First-principles data

Calculations on a free-standing (010) film of 6 cation layers cut from polar orthorhombic (Pca21) HfO2 (polar axis c, 2×1 cell, bare, doped with 1 La for Hf and 1 interstitial H per 53 Å² cell, dopants in the middle layers) with PBEsol on r2SCAN+rVV10 geometries (remark: not checked against measurements; its sign can depend on which middle layer the dopants took) yield a ΔE_vac(doped) − ΔE_vac(undoped), both taken as the originally higher-E_vac face minus the originally lower one of -0.66 eV.